With PBEsol, we obtain for the band of the Si-H stretch of SiH bonded to three Si (2 modes per cell) at the reacting site after the step Si-H* + Si(nPr)Cl3 → Si-Si(nPr)Cl2* + HCl on Si(100)-(2×1), with one H on each dimer atom (1.2 nm² cell) (remark: the product may have lower forms) a mean harmonic wavenumber weighted by IR intensity of 2109 1/cm. With rev-vdW-DF2, we obtain for the band of the O-H stretch of hydrogen-bonded OH bonded to In and Si (one mode per cell) at the reacting site after the step O-H* + InMe3 → O-InMe2* + CH4 on α-cristobalite SiO2(101) slab bearing 4.9 single silanols (≡Si-OH) per square nanometer of surface (slab model with a cell area of 1.6 nm²) (remark: such values missed their lab check in r2SCAN+rVV10; the product may have lower forms) a harmonic normal-mode frequency of 3425 1/cm. With r2SCAN+rVV10, we obtain for the band of the symmetric N-C stretch of CH3 bonded to N (mixed with the rock of CH3 bonded to N; one mode per cell) at the reacting site after the step N-H* + SiMe3(NMe2) → N-SiMe2(NMe2)* + CH4 on β-Si3N4(0001) surface terminated with 6.0 NH2 and 6.0 NH per nm² (slab model with a cell area of 1.5 nm²) (remark: such values missed their lab check in r2SCAN+rVV10; the product may have lower forms) a harmonic normal-mode frequency of 990 1/cm and a harmonic frequency ω of the deuterated analog (D for H) of 842 1/cm. Calculations on the band of the O-H stretch of OH bonded to Hf (one mode per cell) at the reacting site before the step O-H* + SiMe2(NMe2)2 → O-SiMe2(NMe2)* + HNMe2 on hydroxylated monoclinic HfO2(-111) with terminal and bridging OH densities of 2.3 and 2.3 nm⁻² respectively (slab model with a cell area of 1.3 nm²) with rev-vdW-DF2 (remark: such values missed their lab check in r2SCAN+rVV10) yield a harmonic normal-mode frequency of 3684 1/cm.